[revPBE0] ordered Ge0.5625Si0.4375 in R3m, #160, Ge-site C (site 6 of 9), 1 in 27: computed largest Eg near the Fermi energy = 1.342 eV, computed occupied-unoccupied gap = 1.342 eV
[HSE06 hybrid DFT] Cr3Mn3Te8 in R-3m, P substituting for Te (next to 3 Cr and 1 Mn), 1 in 16: net μ_spin per cell = 45 Bohr magnetons, maximum local spin moment = 4.505 Bohr magnetons
[DFT-LDA] CdZn2Se3 in P3m1, #156, Zn-site Cu (site 1 of 2), 1 in 8 (remark: doubtful: the moment doesn't fit the electron count, so bands are partly filled on this k-mesh): computed largest Eg near the Fermi energy = 0.467 eV, computed occupied-unoccupied gap = 0.000 eV
[HSE06 hybrid DFT] NbMo5Pt2 in P-4m2, #115, Pt-site Pd, 1 in 8: D(E) averaged from about 0.4 eV below to about 0.4 eV above EF = 0.723 states/eV per atom
[r2SCAN+SOC] ScPdZn4 in F-43m, #216, neutral Sc vacancy, 24-atom cell, from the pure elements: E_f = 1.07 eV
[HSE06 hybrid DFT] Ba2MgCu3As4 in P-4m2, #115, neutral Cu vacancy (4-fold site), 30-atom cell: D(E) averaged from about 0.4 eV below to about 0.4 eV above EF = 0.267 states/eV per atom
[DFT (PBEsol)] ZrMn2V in P4/mmm, #123: a = 2.974 angstrom, c lattice constant = 6.090 angstrom, theoretical density = 7.771 g/cm3, average nearest-neighbor distance ⟨dNN⟩ = 2.551 angstrom, average distance between Mn and its 13 nearest neighbours = 2.724 angstrom
[HSE06 hybrid DFT] Sc9ZrAl2 in P4/mmm, #123, Al-site Ga, 1 in 4: D(E) averaged from about 0.4 eV below to about 0.4 eV above EF = 0.938 states/eV per atom